DFT results

| Crystal | Case | Theory | Remark | Distance between the attacked Ge and the leaving S [Å] | Separation between the Ge under attack and the incoming molecule's Cl [Å] | Interatomic distance between the reacting molecule's Cl and the migrating H [Å] | Distance between the leaving-group sulfur and the transferring hydrogen [Å] |
|---|---|---|---|---|---|---|---|
| amorphous phase of GeS2 | reaction Ge-S + HCl → Ge-Cl + H-S of one molecule with one Ge-S bond, single typical site, bond length 2.21 Å, target Ge coordination: 4 S, leaving S coordination: 2 Ge, bond angle at S: 98°, molecule alongside but not yet reacted | r2SCAN+rVV10 | a learned potential made the glass | 2.19 | 4.33 | 1.31 | 3.03 |